Computed values

compound	space group	method	mean atomic volume [Å^3/atom]
Ac2HgOsO8	C2/m, no. 12	r2SCAN	16.0
InNb4S8	P63/mmc, no. 194	r2SCAN	19.9
LaPtZnGa2	Imm2, no. 44	r2SCAN	19.8
Y4MnSn8	Pmm2, no. 25	r2SCAN	25.7
Ti6RhPt5	C2/m, no. 12	r2SCAN	15.3
La2Ni5Pt5	Pmmm, no. 47	r2SCAN	16.6
TlCuCdS2	P2/c, no. 13	r²SCAN+rVV10	24.1
Cs3Sc3TiS8	R-3m, no. 166	r²SCAN+rVV10	26.1